## ZrO₂ (polar orthorhombic Pca2₁) doped with Sc on 6.25% of the cation sublattice and charge-balanced by vacancies on 1.56% of O sites, (111) film biaxially strained by +1%, one Zr₃₀Sc₂O₆₃ SQS, P reversal in 32 f.u., lowest path found, path unconstrained
HSE06 on r²SCAN+rVV10 geometries results
remark: not checked against measurements
switching barrier: 27.1 meV per formula unit

## two-atom system of uncharged Mn and Fe in free space, lowest-lying state found, central collision (b = 0), energy in the centre-of-mass frame
scalar-relativistic r²SCAN results
remark: not checked against measurements
distance of closest approach (at 1000 eV): 0.512 Å
distance of closest approach (at 3000 eV): 0.3548 Å

## otherwise bare Si(001)-(2×1) with one Sb atom immediately beneath the site, reaction Cl* + H* → HCl(g) (recombinative desorption) at neighbouring atoms of two dimers in one row (Si-Cl and Si-H), A = 2.36 nm² per surface cell
rev-vdW-DF2//r²SCAN+rVV10 results
remark: r2SCAN+rVV10 missed its lab check on barriers; the saddle may be that of another motion
activation barrier: 2.26 eV
reverse barrier (from the adsorbed products): 0.07 eV
overall barrier (largest rise from any state to a later one, desorption included): 2.59 eV

## dissociation of GeHFCl into GeFCl and H in the gas phase
ωB97M-V//ωB97X-D3(BJ) results
remark: not checked against measurements
bond dissociation energy at 0 K: 1.09 eV

## gaseous ZrCl3(OEt), name: trichloro(ethoxo)zirconium
ωB97M-V//ωB97X-D3(BJ) results
change in the cation's energy on relaxing from the neutral's geometry: -0.77 eV
change in the anion's energy on relaxing from the neutral's geometry: -0.74 eV

## loss of I⁻ from RuI(CO)₄ on gas-phase electron attachment to leave neutral Ru(CO)₄
ωB97M-V//ωB97X-D3(BJ) results
remark: not checked against measurements
thermochemical threshold energy at 0 K: -0.98 eV

## gas-phase dissociative ionization e⁻ + TeMeBr → TeMe + Br⁺ + 2 e⁻
r²SCAN-D4//ωB97X-D3(BJ) results
remark: not checked against measurements
thermochemical threshold energy at 0 K: 14.01 eV

## gaseous ReO3Cl
PBE0-D3(BJ) results
Re-O distance (centre to ligand): 1.685 Å
Re-Cl distance (centre to ligand): 2.223 Å
intrinsic atomic orbital charge on the central Re: 1.95 e
Bader charge on the central Re: 2.80 e

## bare W(110) against amorphous Si₃N₄ having 4.3 NH₂ and 4.3 NH sites per nm², initial uptake of tetrakis(dimethylamido)hafnium after the inhibitor aniline (100 Pa; a full layer wherever it stays), precursor pressure at the surface 10 Pa
transition-state theory on optB88-vdW//r²SCAN+rVV10 (no better than guessing on published processes) results
remark: r2SCAN+rVV10 missed its lab check on sticking probabilities; first steps on ideal surfaces, not a film's selectivity; one patch of a glass that a learned potential made; the slab has a lower form; this approach missed its lab check on selectivity; uptake on W(110) is rough
log10 of the uptake rate on W(110) over that on Si3N4 (150 °C): -3.8
log10 of the uptake rate on W(110) over that on Si3N4 (250 °C): -3.5
log10 of the uptake rate on W(110) over that on Si3N4 (350 °C): -2.9

## the reactant complex of the gas-phase ligand exchange MoCp2Cl2 + AlH3 → MoHCp2Cl + AlH2Cl, singlet
PBE0-D3(BJ)//ωB97X-D3(BJ) results
remark: not checked against measurements
enthalpy at 298 K relative to the separated reactants: -112.0 kJ/mol

## atomic hydrogen adsorbed on iridium (111) with fluorine preadsorbed at 3.9 atoms/nm², in-plane cell area 1.03 nm²
r²SCAN+rVV10//rev-vdW-DF2 results
remark: the same calculation in rev-vdW-DF2 missed its lab check on clean surfaces
formation energy (against H2(g)): -0.60 eV
change in adsorption energy from the clean surface (positive if weaker): 0.02 eV

## the reaction Rh(acac)(CO)2* → Rh(CH3C(O)CHC(CH2)O)(CO)2* + H* on Rh(111) precovered with 10.2 Si per nm², 1.57 nm² cell, acac: acetylacetonate
RPBE//rev-vdW-DF2 results
activation barrier from the adsorbed reactant: 1.15 eV
energy of the transition state relative to the gas-phase reactant: -0.43 eV

## one He atom on free-standing pristine monolayer InSe, at the maximum of the minimum-energy path through the sheet
r²SCAN+rVV10 results
harmonic wavenumber of the guest with the sheet held still (highest mode): 611 cm-1
harmonic wavenumber of the guest with the sheet held still (2nd highest mode): 604 cm-1
imaginary wavenumber along the path with the sheet held still: 274 cm-1

## the reaction HBr* → Br* + H* on Si-terminated TiSi(210) (axes b < c < a)
rev-vdW-DF2 results
remark: not checked against measurements
reaction energy (each species adsorbed separately): -1.27 eV

## (001) face of silicon (2×1 structure, rest of the surface covered with H), cell's unreacted Si-H bonds (14, held in place) around the step Cl* + H* → HCl(g) (with one atom from each of two neighbouring top atoms that aren't dimerised (SiH-Cl and SiH-H); each site atom also has an outer H), in-plane cell area of 2.4 nm²
PBEsol Born charges results
remark: not checked against measurements; the product may have lower forms; rough, from few k-points
summed infrared intensity of their stretches (after the step, field normal to the surface): 187 km/mol

## monoclinic (P21/c) ZrO2 with Mg on 3.12% of the cation sites and compensating vacancies on 1.56% of the O sites, clamped to the polar phase's (111) plane at +3% biaxial strain, in its own lowest orientation, one quasi-random Zr31MgO63 cell
r²SCAN+rVV10 results
effective coordination number of Mg: 5.6
mean bond length of Mg: 2.115 Å
effective coordination number of Zr: 6.6
mean bond length of Zr: 2.141 Å
effective coordination number of O: 3.4
mean bond length of O: 2.138 Å

## gas-phase reaction SiI(CH3)3 → Si(CH3)3 + I
PBE0-D3(BJ) results
remark: not checked against measurements
reaction enthalpy at 298 K: 333.5 kJ/mol
reaction entropy at 298 K and 1 bar: 137 J/(mol K)

## gas-phase protolysis Ir(MeCp)(chd) + HCl → Ir(chd)Cl + MeCpH, MeCpH: 1-methylcyclopentadiene, chd: 1,3-cyclohexadiene
PBE0-D3(BJ)//ωB97X-D3(BJ) results
remark: the same calculation in ωB97M-V missed its lab check on transition metals' reaction enthalpies
reaction enthalpy at 298 K: 101.7 kJ/mol

## ZrSi (zirconium silicide) (Cmcm), Zr_Si–Si_i defect pair, most stable of the geometries considered
r2SCAN results
relaxation volume (96-site supercell): 33.7 Å³
Bader charge of the antisite Zr atom: 0.59 e
Bader charge of the interstitial Si atom: -1.16 e

## alpha-Al2O3 (R-3c), Au on Al's site, charge +2, no free-carrier scattering, 1e20 defects/cm³
r²SCAN + T-matrix and Boltzmann transport results
remark: this method missed its lab check on dopants that give free carriers; the defect's scattering is probably a little low
mean phonon-defect scattering rate from the force-constant change alone (2 THz): 0.49 ns⁻¹
mean phonon-defect scattering rate from the force-constant change alone (3 THz): 2.6 ns⁻¹
mean phonon-defect scattering rate from the force-constant change alone (4 THz): 8.5 ns⁻¹
mean phonon-defect scattering rate from the force-constant change alone (6 THz): 42 ns⁻¹
mean phonon-defect scattering rate from the force-constant change alone (8 THz): 80 ns⁻¹
mean phonon-defect scattering rate from the force-constant change alone (12 THz): 140 ns⁻¹

## fluorinated cubic bixbyite In₂O₃(111) (initial bridging F density 3.4 nm⁻²) at an adsorbed HF coverage of 2.3 nm⁻², surface area of 1.78 nm² per cell
HSE06//r²SCAN+rVV10 results
remark: a rebuilt layer, which a real surface needn't reach
highest occupied level of the slab (relative to vacuum): -8.17 eV
lowest unoccupied level of the slab (relative to vacuum): -5.32 eV

## free-standing (100) slab of polar orthorhombic (Pca21) Hf₀.₅Zr₀.₅O₂ with 6 cation layers, spontaneous polarization along c, Hf/Zr/Hf/Zr plane sequence, top and bottom surfaces each with 4 H₂O added per 26 Å²
r²SCAN+rVV10 results
remark: not checked against measurements
mean bond length in cation layer 1 (counted from the polarization's positive face): 2.136 Å
mean bond length in cation layer 2 (counted from the polarization's positive face): 2.140 Å
mean bond length in cation layer 3 (counted from the polarization's positive face): 2.140 Å
mean bond length in cation layer 4 (counted from the polarization's positive face): 2.140 Å
mean bond length in cation layer 5 (counted from the polarization's positive face): 2.140 Å
mean bond length in cation layer 6 (counted from the polarization's positive face): 2.136 Å

## adsorbed AlCl₃ on clean IrO₂(110), molecular adsorption, coverage 0.83 nm⁻²
r²SCAN+rVV10 results
remark: this method missed its lab check; partly dissociated, with a bond stretched by over 18%; the thin slab distorts
adsorption energy (against half a free Al2Cl6 molecule): -3.55 eV

## zinc-blende GeSi (F4̄3m), Si-site vacancy, an ordered alloy, charge -2, spin 1, about C3v symmetry, nucleus: Si with 4 Ge at 2.40 Å, 6.2 Å from the atom with the most spin, mean of 3 alike
r²SCAN on HSE06 geometries results
remark: the ground state is unsure; the isotropic part lacks core polarization
isotropic ²⁹Si hyperfine coupling a: -4.59 MHz
axial ²⁹Si hyperfine coupling b (A∥ = a + 2b): -0.68 MHz